{"compound": "aqueous deprotonation reaction [Pb(H3SiO4)(H2O)3]⁺ → [Pb(H3SiO4)(OH)(H2O)2] + H⁺", "system": "ligand, in any protonation state: silicate", "method": "ωB97M-V/SMD//B3LYP-D4 with 12 explicit outer waters", "remark": "this method missed its lab check; the method's mean absolute error on like measurements is 1.6 log units", "pKa at 25 °C": 7.5, "standard Gibbs energy of reaction at 25 °C [kJ/mol]": 42.6}
{"compound": "acid dissociation [Bi(C6H5O2)(H2O)6]²⁺ ⇌ [Bi(C6H4O2)(H2O)3]⁺ + 3 H2O + H⁺ in water", "system": "ligand, in any protonation state: catecholate", "method": "LC-ωPBE-D3(BJ)/SMD//B3LYP-D4 with no outer waters and a literature proton hydration energy", "remark": "the same calculation in ωB97M-V/SMD missed its lab check; the method's mean absolute error on like measurements is 4.1 log units", "pKa at 25 °C": -8.0}